First-principles data

Calculations on pyridine adsorbed on bare AlN(10-10) (coverage 1.08 per nm², intact) with HSE06-D3//r²SCAN+rVV10 (remark: not checked against measurements) yield a binding energy to the surface (negative if bound) of -2.07 eV.
With HSE06 on r²SCAN geometries, we obtain for SiC (#216) (under uniaxial tension along [100], all other stress components relaxed) (remark: the same calculation in r2SCAN missed its lab check) a tensile σ<sub>ideal</sub> (estimated at r2SCAN ε<sub>peak</sub>) of 106.6 GPa.
Calculations on O vacancy in amorphous In–Ga–Zn–O with a cation ratio In:Ga:Zn of 4:2:3 (168-atom model no. 2) with DD-PBE0 (remark: a learned potential made the glass; not checked against measurements) yield an E<sub>CBM</sub> − ε(+2/0), each charge state in its own ground-state site of 0.24 eV.
With B2GP-PLYP-D3(BJ)//ωB97X-D3(BJ), we obtain for the gas-phase dissociative electron attachment e⁻ + ScCl2I → ScCl2⁻ + I (remark: not checked against measurements) a thermochemical threshold E<sub>th</sub>(0 K) of 2.28 eV.
With ωB97M-V//ωB97X-D3(BJ), we obtain for the gas-phase dissociative ionization e⁻ + WHCl4 → WHCl3⁺ + Cl + 2 e⁻ (remark: not checked against measurements) a thermochemical threshold E<sub>th</sub>(0 K) of 11.13 eV.
Calculations on ZrO<sub>2</sub> in the polar orthorhombic Pca2_1 structure with Y replacing 12.5% and Ge replacing 6.25% of the cations, charge-balanced by vacancies on 3.12% of the O sites (cell and ions relaxed to zero stress, single Zr<sub>26</sub>Y<sub>4</sub>Ge<sub>2</sub>O<sub>62</sub> SQS cell) with r²SCAN+rVV10 (remark: not checked against measurements; the polar phase is strongly distorted) yield a bulk modulus K (VRH) of 188 GPa and a shear modulus G (VRH) of 82 GPa.
With r²SCAN, we obtain for Sr on Ta's site in B-Ta2O5 (C2/c) a Sr–O nearest-neighbour bond length for charge -3 of 2.25 Å and a displacement of Sr from the lattice site in charge state -3 of 0.16 Å.
Calculations on SiH<sub>2</sub>OC(CH<sub>3</sub>)(CHC(CH<sub>3</sub>)(O))* → acac* + SiH<sub>2</sub>* on Cu(111) (acac: acetylacetonate) with r²SCAN+rVV10//rev-vdW-DF2 (remark: the same calculation in rev-vdW-DF2 missed its lab check) yield an energy barrier for the surface reaction from the adsorbed initial state of 0.68 eV.
With HSE06-D3(BJ)//r²SCAN+rVV10, we obtain for the reaction O-H* + Ru(chd)(CO)3 → O-Ru(CO)3(chd·H)* (Ru(chd)(CO)3 = tricarbonyl(1,3-cyclohexadiene)ruthenium) on OH-terminated amorphous SiO<sub>2</sub> (4.1 OH nm⁻²) (1.45 nm² periodic slab model) (remark: r2SCAN+rVV10 missed its lab check on barriers; an approximate top, which may be no true saddle; one patch of a glass that a learned potential made; the slab has a lower form) a ΔE‡ (from the adsorbed state) of 0.91 eV and an energy of the transition state with respect to the separated reactants of -0.14 eV.
Calculations on the step running along the [1-11] direction on the (110) facet of MoSi<sub>2</sub> (C11b structure, unreconstructed, one layer high, from the vicinal (3 2 -1) surface with terraces 9.8 Å wide, third lowest-energy edge termination in PBEsol at midway chemical potentials, whose least coordinated atom is Mo with 5 neighbours, with 1 fewer Si atom per period than the crystal and its terraces would have, for the Mo atom with 5 neighbours within 3.13 Å) with GGA-PBEsol yield an outward relaxation perpendicular to the vicinal surface relative to the bulk-terminated position of -0.14 Å, an average bond length change relative to bulk of -4.0 % and a centroid of the occupied d-projected DOS with respect to E<sub>F</sub> of -1.94 eV.
With optB88-vdW on rev-vdW-DF2 geometries, we obtain for an ordered monolayer of the phosphonic acid C8H19O3P (R-PO(OH)2 → RPO3* + H2, R = octyl) on bare Ru(0001) (3.17 molecules per nm², 1 per cell) (remark: not checked against measurements; noisy by about 0.05 eV) a work function of the bare surface of 5.32 eV.
Calculations on gaseous NbOBr⁻ (quartet, anion of: bromooxoniobium) with r²SCAN-D4//ωB97X-D3(BJ) (remark: the doublet is spin-contaminated, so the true gap may differ much) yield a relative electronic energy of the doublet state (quartet = 0) of 0.37 eV.